Q: What does optB86b-vdW give for KTlCl2 (P4/mmm)?
A: The density is 4.12 g/cm3 and the ΔE vs. competing phases is 5 meV/atom.

Task: estimate the DD-r2SCANH with spin-orbit coupling result for GaSnO(BO3) (Pnma).
Answer: calculated energy gap 4.77 eV